Compound & Symmetry & Case & Theory & Remark & Result \\
\hline
hafnium carbide (HfC) & Fm3̄m, cubic & Pd atom occupying a C lattice site (Pd_C), rich limits set by the pure elements or spontaneous vacancies, ignoring other compounds & PBEsol on r2SCAN geometries & not checked against measurements & solution energy (Hf-rich, Pd from bulk Pd) 2.83 eV; solution energy (C-rich, Pd from bulk Pd) 4.05 eV \\
F-43m GaP containing 7.7×10²⁰ cm⁻³ of O_P defects (3.12% of P sites) & - & periodic array of neutral dopants, at the undoped r2SCAN lattice, no spin-orbit coupling & TASK on r2SCAN geometries & not checked against measurements & dopant scattering potential for electrons (rms matrix element times cell volume, between states 1.15 Å⁻¹ apart and 0.03 eV from the band edge) 28 eV Å³ \\
the gas-phase abstraction Ti(CH3)Cl3 + O → Ti(CH2)Cl3 + OH & - & - & PW6B95-D3(BJ)//ωB97X-D3(BJ) & the same calculation in ωB97M-V missed its lab check on transition metals' reaction enthalpies & reaction enthalpy at 298 K -14.1 kJ/mol \\
amorphous ternary oxide containing gallium and zinc in a mole ratio of 2 to 1 & - & O atom (neighbours Ga at 1.82 Å (which has 4 O), Ga at 1.88 Å (4 O), Zn at 1.99 Å (4 O)), defect-free, quenched sample 6, 1 eV broadening, energy scale calibrated to ZnO's measured peak & r2SCAN with half a core hole & such values missed their lab check; a learned potential made the glass & onset of the O K-edge absorption (where the cross-section reaches 0.25 Mb) 532.44 eV; centroid of the O K-edge absorption (over 528 to 548 eV) 539.71 eV; peak energy of the O K-edge absorption (1st of 3 peaks) 534.1 eV; peak energy of the O K-edge absorption (2nd of 3 peaks) 540.0 eV; peak energy of the O K-edge absorption (3rd of 3 peaks) 542.0 eV \\
Q³ α-cristobalite SiO₂(101) surface (4.9 SiOH nm⁻²) & - & band of the O-H stretch of hydrogen-bonded OH bonded to Si (the lower in wavenumber of 2 such; one mode per cell) at the reacting site after the step O-Hf(C5H5)(NMe2)2* → O-HfH(C5H5)(NMe2)* + MeN=CH2 (earlier: HfCp(NMe2)3 binds at O-H and loses NMe2 as HNMe2), 1.6 nm² cell & rev-vdW-DF2 & the product may have lower forms & mean length of the stretching bonds 0.986 Å \\
a 4-atom Pd cluster on bare wurtzite ZnO(10-10) & - & lowest heaped or upright form & r2SCAN+rVV10 & - & shortest Pd-Pd distance within the cluster 2.48 Å; shortest distance to a surface O atom 2.15 Å; net Bader charge on the cluster 0.19 e; net Hirshfeld spin moment on the cluster 1.9 μB; adhesion energy against the free cluster frozen in this shape (positive if bound) 4.92 eV \\
intermetallic RhAl & Pm3̄m, cubic & random substitution of rhodium by tungsten, 11.8 per 100 lattice sites, or 24% of the Rh sites, atoms at rest, averaged over directions & PBEsol + Kubo-Greenwood & - & residual resistivity 153 μΩ cm; residual resistivity per defect concentration 13 μΩ cm per % of sites \\
the reaction C2* → 2 C* on Ru/Si-terminated CsCl-type RuSi(110) precovered with 12.3 Si per nm² & - & 0.97 nm² cell & RPBE//rev-vdW-DF2 & the saddle has no imaginary mode on a rigid slab; the clean surface's value is doubtful & energy of the transition state less that on the clean surface, both relative to the gas -0.44 eV \\
a 4-atom Fe cluster on bare Si(100), with buckled dimers (p(2×2)) & - & unreacted with the surface & HSE06+D3(BJ)//r2SCAN+rVV10 & the same calculation in r2SCAN+rVV10 missed its lab check; an atom lies within the surface; may include a change of the surface itself; the lowest form lies wholly beneath the top layer; the two forms lie at unlike depths, so it's no preference of shape; another search's cluster is lower in this method; rests on an intact structure that is metastable against reacting with the surface; its magnetic state differs between methods; the flat form isn't level & energy of the heaped or upright form less the flat-lying form -0.14 eV \\
gaseous P(vinyl) & - & name: vinylphosphorus & G0W0@ωB97X-D3(BJ)//ωB97X-D3(BJ) & - & binding energy of occupied level 7 (counted from the highest, with levels of like energy grouped) 19.7 eV \\
HF₂⁻-induced splitting of TaO(OH)₂-OTaO(OH)₂ (Ta₂O₅ model cluster) at its Ta–O bond under aqueous conditions & - & 6 further explicit waters, etchant at 1 mol/L, a path on which the metal first binds the new group & ωB97M-V/C-PCM//B3LYP-D4 & this method missed its lab check; rough, as its top isn't a saddle; the metal has fewer neighbors than in many solids, so may react far more easily than its film; the metal may hold too few waters; ωB97M-V's barriers on metals are below measured ones; forms with a further bridge, which can be much lower, were left out & Gibbs energy barrier at 25 °C (largest rise from the reactants or any minimum reached first) 90.4 kJ/mol; log10 of the Eyring rate per bond in s⁻¹ (25 °C, 1 mol/L of etchant) -3.0 \\
In-Ga-Zn oxide (amorphous, 4:1:1 metal atomic ratio) & - & 13 non-hydroxyl O atoms (those within 4 Å of the defect) at interstitial H (charge -1; as a hydroxyl; nearest metals Zn at 2.5 Å, In at 2.5 Å, In at 2.7 Å, In at 2.8 Å and In at 3.0 Å) & r2SCAN & not checked against measurements; a learned potential made the glass; metals trap two of the electrons, and in HSE06 such forms are almost never as stable as charge +1; includes a lasting rearrangement of the glass; without the cell's charged background, about 0.2 eV higher per unit of positive charge & mean initial-state O 1s binding-energy shift (relative to the same atoms without the defect) 0.08 eV \\
GaN (0001) slab carrying 0.75 F per top Ga plus 7.6 adsorbed HF per nm² & - & 1.05 nm² cell & r2SCAN+rVV10 & a rebuilt layer, which a real surface needn't reach; the polar slab has an unscreened field & mean Bader charge before the modification (lifted surface N bonded to 3 H of the added atoms) -1.61 e; mean Bader charge after the modification (lifted surface N bonded to 3 H of the added atoms) -1.24 e; mean length of the intact back bonds to Ga before the modification (lifted surface N bonded to 3 H of the added atoms) 1.969 Å; mean length of the intact back bonds to Ga after the modification (lifted surface N bonded to 3 H of the added atoms) 1.942 Å \\
bare Ir(111) & - & band of the antisymmetric Pt-C stretch of CH3 bonded to Pt (2 modes per cell) at the reacting site after the step Pt(MeCp)Me3 → C9H15Pt* + H* (Pt(MeCp)Me3 dissociates at a C-H bond of the ring's methyl), 1.0 nm² cell & rev-vdW-DF2 & not checked against measurements; the product may have lower forms & infrared intensity (per cell, field normal to the surface) 1.5 km/mol \\
hafnium zirconium oxide (HfZrO₄) & Pc, monoclinic & Si–W defect pair (Si_Hf–W_Hf), polar orthorhombic phase, Hf and Zr in alternate (001) planes, charge 0, spin 1, about C1 symmetry, nucleus: Zr with 7 O at 2.06 to 2.26 Å, 3.35 Å from the atom with the most spin & PBEsol on HSE06 geometries & not checked against measurements & quadrupole coupling eQVzz/h of ⁹¹Zr -19.4 MHz \\
H₃PO₄-aided B-N bond scission by H2O in B(NH₂)₂-NHB(NH₂)₂ (cluster representing boron nitride), aqueous phase & - & 3 further explicit waters, etchant at 1 mol/L, associative path & r2SCAN-D4/SMD//B3LYP-D4 & this method missed its lab check & Gibbs energy of the reactant complex relative to the separated reactants (25 °C) -10.4 kJ/mol; Gibbs energy of the first transition state relative to the separated reactants (B-O forms and H transfer, 25 °C) 16.7 kJ/mol; Gibbs energy of the first intermediate relative to the separated reactants (adduct, 25 °C) -29.2 kJ/mol; Gibbs energy of the second transition state relative to the separated reactants (H transfer, 25 °C) -31.2 kJ/mol; Gibbs energy of the second intermediate relative to the separated reactants (adduct, 25 °C) -62.7 kJ/mol; Gibbs energy of the third transition state relative to the separated reactants (H transfer, 25 °C) -56.9 kJ/mol \\
monoclinic ZrO2 & P21/c & As on O's site, on the O site with 3 Zr neighbours at a mean 2.09 Å, net spin 0 μB at charge +7 and 1 μB at charge +6 & r2SCAN & it has rearranged away from the named sites; one charge is never the lowest (negative U); an unsure charge correction; such energies were too low in their lab check & vertical emission energy if radiative (electron capture at charge +7) 0.75 eV \\
perovskite BaTiO3 with 3 Y for Ba and 3 Al for Ti in 8 formula units & - & one quasi-random cell, stress-free & LDA & not checked against measurements & energy relative to 0.625 perovskite BaTiO3 + 0.375 perovskite YAlO3 386.8 meV per formula unit \\
Zn adatom on Ti(0001) & - & - & transition-state theory on RPBE with PBEsol's prefactor & the same calculation in r2SCAN+rVV10 missed its lab check on barriers & rate per path of hopping in the easiest direction (25 °C) 5.3e+10 s⁻¹; rate per path of hopping in the easiest direction (100 °C) 1.1e+11 s⁻¹ \\
the gas-phase dissociative ionization e⁻ + Cu(OH)(iPr-amd) → Cu(OH) + iPr-amd⁺ (rearranged) + 2 e⁻ & - & iPr-amd: N,N'-diisopropylacetamidinato & PBE0-D3(BJ)//ωB97X-D3(BJ) & not checked against measurements & thermochemical threshold energy at 0 K 8.48 eV \\
amorphous ternary oxide containing indium and zinc in a mole ratio of 5 to 1 & - & O atom (bonded to 2 In and 1 Zn; to 3 In and 1 Zn without the defect; 3.16 Å from the defect) at interstitial H (charge -1; as H on metal; nearest metals In at 1.8 Å, Zn at 1.9 Å, In at 2.8 Å, Zn at 2.9 Å and In at 2.9 Å) & r2SCAN & not checked against measurements; a learned potential made the glass; usually not the lowest form at this charge; without the cell's charged background, about 0.2 eV higher per unit of positive charge; with the core hole its sign may differ & initial-state O 1s binding-energy shift (relative to its element's mean in the defect-free film) -0.08 eV; initial-state O 1s binding-energy shift (relative to the same atom without the defect) -0.05 eV \\
KNbO₃ perovskite & - & (110) film at 0% biaxial strain, space group R3m, pseudocubic axes a ≤ b & PBEsol & the same calculation in PBEsol on the r2SCAN+rVV10 structure missed its lab check; one mode may be slightly unstable & optical permittivity along a 5.51; optical permittivity along b 5.51; optical permittivity along c 5.52 \\
alpha-Al₂O₃ & R3̄c, rhombohedral & In atom occupying an Al lattice site (In_Al), net spin 0 μB at charge 0 and 1 μB at charge -1 & DD-r2SCAN + one-dimensional multiphonon theory with HSE06 coupling & one charge is never the lowest (negative U); from an extrapolated curve; near or past the s-wave limit, so it only shows fast capture; such values missed their lab check badly, and real capture can be far faster & direct multiphonon capture cross-section at 300 K (electron capture at charge 0) 2.7e-13 cm² \\
magnesium zinc selenide (MgZnSe₂) & P4̄m2, tetragonal & As atom occupying a Se lattice site (As_Se), an ordered alloy & DD-RSH-CAM & this method missed its lab check & transition level above valence band (+4/+3) 0.48 eV; transition level below conduction band (+4/+3) 3.27 eV; transition level above valence band (+3/+1) 0.64 eV; transition level below conduction band (+3/+1) 3.11 eV; transition level above valence band (+1/0) 0.85 eV; transition level below conduction band (+1/0) 2.90 eV \\